| Compound | Symmetry | Case | Theory | Remark | E_vac − E_VBM [eV] | experiment |
|---|---|---|---|---|---|---|
| aluminium trichloride | No. 12 | ultrathin sheet, 3-layer | r²SCAN+D4 | - | 8.17 | - |
| corundum-type diindium trioxide(0001) slab | No. 167 | slab thickness = 9.8 Å | DFT (PBE) | - | 6.42 | In2O3 (Ia-3): ionisation energy = 8.15 eV |
| germanium(1 1 1) slab | - | 13.3 Å layer with hydrogen surface passivation | DFT (PBEsol) | - | 4.43 | - |
| ordered Ga0.5Al0.5As | - | (11-20)-oriented film, parent-cubic {110} orientation, with a thickness of about 10 Å | r²SCAN+D3(BJ) | - | 5.44 | - |
| ordered InP0.5Sb0.5(11-20) slab | No. 160 | slab thickness = 4.4 Å | DFT (PBEsol) | - | 5.09 | - |
| Ge5SSeTe3(0 1 0) slab | No. 8 | slab thickness = 8.2 Å | HSE06 hybrid DFT | - | 5.22 | - |
| TaIrS4 | No. 31 | ultrathin sheet, 2-layer | PBE0@PBE | doubtful: the step to a band edge, which was taken from another method's bands, may not hold here | 6.45 | - |
| ordered Al0.75Ga0.25P(0 1 0) slab | No. 8 | slab thickness = 7.7 Å | DFT (PBE) | - | 5.80 | - |
| GaAlO3 | - | (100)-oriented film, thickness t ≈ 12 Å (ordered-cell indices), In substitution at the outermost Al sites | BLYP | - | 6.48 | - |
| beta-gallium sesquioxide(1 0 0) slab | - | slab thickness = 11.9 Å | revPBE+D3(BJ) | - | 6.87 | - |
| BiSb | R3m | (11-20) surface, 13.3 Å film | HSEsol | - | 4.73 | - |
| tetragonal scheelite bismuth vanadium tetraoxide(0 0 1) slab | - | slab thickness = 8.7 Å | SCAN | - | 7.52 | - |
| rock-salt silver monobromide(0 0 1) slab | - | slab thickness = 11.7 Å | HSE06@PBE | - | 6.52 | AgBr (Fm-3m): ionisation energy = 6 eV (photoemission threshold) |
| HfSSe | - | ultrathin sheet | HSE06@PBE | - | 6.15 | - |
| VCrBr3Cl3 | - | ultrathin sheet | DFT (PBEsol) | doubtful | 5.62 | - |
| Sb2SSeTe | No. 160 | ultrathin sheet, 2-layer | r²SCAN+rVV10 | doubtful | 5.14 | - |